DFT results

Calculations on a neutral Tl vacancy (V_Tl) in Cl2 K1 Tl1 (P4/mmm) (32-atom supercell) with PBEsol yield a calculated maximum gap around the Fermi energy of 2.390 eV and a calculated HOMO-LUMO gap of 0.000 eV.
With r2SCAN, we obtain for LiRuF6 (P312) a calculated maximum gap around the Fermi energy of 1.807 eV and a calculated HOMO-LUMO gap of 1.807 eV.
With WC, we obtain for a neutral Cd vacancy (V_Cd) (site 2 of 3) in Cd5 Hg1 Te6 (R3) (24-atom supercell) (remark: doubtful: the moment doesn't fit the electron count, so bands are partly filled on this k-mesh) a calculated maximum gap around the Fermi energy of 0.453 eV and a calculated HOMO-LUMO gap of 0.000 eV.
Calculations on a neutral Co vacancy in CsCoC4O4 (I-4) (40-atom cell) with GW (G0W0@r2SCAN) yield a calculated maximum gap around the Fermi energy of 2.998 eV and a calculated HOMO-LUMO gap of 2.414 eV.
Calculations on Ru-site Mn (Mn_Ru) in Ba2 La1 O6 Ru1 (P-1) (on 1 of 4 sublattice sites) with HISS (remark: not the ground state) yield a calculated maximum gap around the Fermi energy of 0.917 eV, a calculated HOMO-LUMO gap of 0.832 eV, a total spin magnetic moment of the cell of 11 μ_B and a largest on-site spin moment of 2.878 μ_B.
Calculations on O3 Ti1 V1 (R3c) with CAM-B3LYP yield a calculated maximum gap around the Fermi energy of 3.685 eV, a calculated HOMO-LUMO gap of 3.685 eV and a largest on-site spin moment of 2.375 μ_B.
With HSE06, we obtain for As7 Ga1 In6 (P1) a calculated maximum gap around the Fermi energy of 0.492 eV and a calculated HOMO-LUMO gap of 0.492 eV.
Calculations on MgZn3Se4 (I-42m) with HISS yield a calculated maximum gap around the Fermi energy of 3.135 eV and a calculated HOMO-LUMO gap of 3.135 eV.